DFT results

DFT-HSE06 run on Cs₈AuTl₆In₅ (R3̄c) finished: calculated least direct gap = 0.92 eV, calculated band gap with spin-orbit coupling = 0.55 eV
DFT-HSE06 run on BiZn2BF4 (I-4) finished: calculated least direct gap = 2.32 eV, density = 4.16 g/cm³
DFT-HSE06 run on CsSrI₃ (Cmcm) finished: calculated least direct gap = 4.91 eV
DFT-HSE06 run on Sn₂TeS (Pmn2₁) finished: calculated least direct gap = 1.28 eV, density = 5.60 g/cm³, energy above competing phases = 34 meV/atom
DFT-HSE06 run on TlPbZrTaO₆ (Pmn2₁) finished: calculated least direct gap = 3.55 eV, density = 9.34 g/cm³
DFT-HSE06 run on MgGa₂GeP₄ (I4̄2m) finished: calculated least direct gap = 2.22 eV, density = 3.53 g/cm³, energy above competing phases = 17 meV/atom
DFT-HSE06 run on TiSi₂N₄ (P6₃/mmc) finished: calculated least direct gap = 2.87 eV, density = 3.48 g/cm³, energy above competing phases = 172 meV/atom
DFT-HSE06 run on Ta₅Nb₃O₁₂ (R3̄) finished: calculated least direct gap = 0.92 eV, calculated band gap with spin-orbit coupling = 0.81 eV, density = 8.42 g/cm³, energy above competing phases = 2 meV/atom
DFT-HSE06 run on BaRh₂SnO₆ (Cmcm) finished: calculated least direct gap = 3.88 eV, density = 6.07 g/cm³, energy above competing phases = -36 meV/atom
DFT-r2SCAN run on CaFeO₃ (P2₁/m) finished: calculated least direct gap = 1.01 eV
DFT-HSE06 run on TlBiHfTiO₆ (R3m) finished: calculated least direct gap = 3.06 eV, calculated band gap with spin-orbit coupling = 2.78 eV
DFT-HSE06 run on PtSnTe (Pca2₁) finished: calculated least direct gap = 0.37 eV, density = 10.64 g/cm³, energy above competing phases = -110 meV/atom